Calculated properties

## amorphous SiO2 after drying, with 1.4 free OH/nm² and exposed, strained Si centers, C atom (in C3H7Cl2Si; bonded to 2 H, C and Si) of reacted Si(nPr)Cl3 (split into C3H7Cl2Si (on O) and Cl (on Si)), adsorbed at an areal density of 0.69/nm²
r²SCAN on r²SCAN+rVV10 geometries results
remark: one small patch, and a learned potential made the glass; the surface is metastable, as it has a lower form; other products may be lower
atoms-in-molecules (AIM) charge on C in the ground state: -0.72 e
net Bader charge of the core-ionized carbon atom, core-hole charge included: -1.41 e
increase in the adsorbate's Bader electron population with the core hole (an overestimate of the charge transfer): 0.09

## Ru(0001) fully covered with fcc-site H, C atom (in C6H18N3Sn; bonded to 3 H and N; one of 6 alike) of reacted Sn(NMe2)4 (split into C6H18N3Sn (on Ru) and C2H7N (with H from the slab, with no bond to the surface)), adsorbed at an areal density of 0.99/nm²
r²SCAN on r²SCAN+rVV10 geometries results
remark: other products may be lower
atoms-in-molecules (AIM) charge on C in the ground state: 0.39 e
peak-to-peak variation of the initial-state carbon 1s shift among like atoms: 0.13 eV